{"formula": "alpha-quartz silica", "sg": "P3_221, No. 154", "case": "carbon on the oxygen site complexed with gallium on the silicon site, charge 0, spin 1/2, about C1 symmetry, nucleus: Si with 4 O at 1.61 to 1.64 Å, 2.91 Å from the atom with the most spin", "xc": "PBEsol on HSE06 geometries", "net spin on the atom (in its Voronoi cell) [electrons]": 0.013}
{"formula": "unsupported 8-cation-layer (011) slab cleaved from ferroelectric o-HfO2 (Pca21)", "case": "polar direction c, strained -1.5% along both in-plane directions, no surface passivation, sides designated by the polarization of the bulk-truncated slab", "xc": "r2SCAN+rVV10", "remark": "not checked against measurements; the film left that phase as it relaxed, and what it became depends on the search", "effective coordination number in cation layer 7 (counted from the polarization's positive face)": 6.6, "effective coordination number in cation layer 8 (counted from the polarization's positive face)": 5.7}